First-principles data

Within GFN1-xTB (tight binding), SnSi3 (#115) (+3% uniaxial deformation along [100]) is found to have a volume of 24 Å³/atom.
Al4NP2As (#115) was studied in GGA-PBEsol, where its formation energy equals -0.6 eV/atom.
Within r²SCAN, InRb2CsBr3Cl (#6) (+0.8% (001) biaxial strain) is found to have an energy relative to the unstrained cell of 0.230 meV/atom and a mean in-plane stress, positive in tension of 0.113 GPa.
Within PET-MAD-S 1.6 (machine-learned potential), Sr3As2 (P-3m1) (remark: doubtful: it relaxed to a cell whose proportions differ from the given one's by over 8%) is found to have a bulk modulus of 31 GPa.